Computed values

- Ti$_5$Se$_4$ (I4/m), scandium dopant on a titanium site (7-fold site), 1 out of 15: DFT-HSE06 (remark: doubtful: it includes the strain energy of another functional's geometry) substitution energy -0.32 eV
- CaCo$_6$As$_4$ (P$\bar{6}$m2), rhodium dopant on a cobalt site (11-fold site), 1 out of 18: SOGGA substitution energy -0.32 eV